GGA-PBEsol gives B2PSb (space group R3m) (+3% uniaxial strain along [0001]) a mean transverse strain ε_trans of -0.333 %. GGA-PBEsol gives w-AlN (-0.75% uniaxial deformation along [112̄0]) a mean transverse strain ε_trans of 0.189 %. GGA-PBEsol predicts that T2-MgAl₂C₂ (-3% uniaxial deformation along [112̄0]) has a mean transverse strain ε_trans of 0.841 %. r²SCAN gives trigonal ordered Ge₀.₂₅Si₀.₇₅ (space group P3m1) (-0.5% uniaxial deformation along [0001]) a mean transverse strain ε_trans of 0.067 %. r²SCAN gives CaC2-I (space group I4/mmm) (+0.5% uniaxial strain along [110]) a mean transverse strain ε_trans of -0.062 %. r²SCAN gives tetragonal B₂NAs (space group P4̄m2) (-3% uniaxial deformation along [110]) a mean transverse strain ε_trans of 0.613 %. GGA-PBEsol predicts that AlB2-type TiB₂ (+1.2% uniaxial deformation along [11̄00]) has a mean transverse strain ε_trans of -0.163 %. GGA-PBEsol predicts that tetragonal ordered In₀.₅Ga₀.₅N (space group P4̄m2) (-1.2% uniaxial deformation along [001]) has a mean transverse strain ε_trans of 0.460 %. GGA-PBEsol predicts that GaAl2P2Sb (space group P3m1) (+2% uniaxial strain along [0001]) has a mean transverse strain ε_trans of -0.392 %. GGA-PBEsol predicts that hcp Cd (-0.8% uniaxial deformation along [0001]) has a mean transverse strain ε_trans of 0.141 %. PBE+D3(BJ) gives brucite MgH₂O₂ (space group P3̄m1) (-1% uniaxial deformation along [112̄0]) a mean transverse strain ε_trans of 0.202 %. GGA-PBEsol gives trigonal HfSiC₂ (space group P3m1) (+1% uniaxial deformation along [11̄00]) a mean transverse strain ε_trans of -0.315 %. r²SCAN predicts that PtS (space group P42/mmc) (+1.5% uniaxial strain along [001]) has a mean transverse strain ε_trans of -0.695 %. GGA-PBEsol gives La2O2Se (space group P-3m1) (+0.75% uniaxial strain along [0001]) a mean transverse strain ε_trans of -0.215 %. GGA-PBEsol gives hexagonal Ti (space group P6/mmm) (+1% uniaxial deformation along [11̄00]) a mean transverse strain ε_trans of -0.259 %. GGA-PBEsol predicts that tetragonal AlB₂P₂As (space group I4̄m2) (+0.5% uniaxial deformation along [001]) has a mean transverse strain ε_trans of -0.128 %.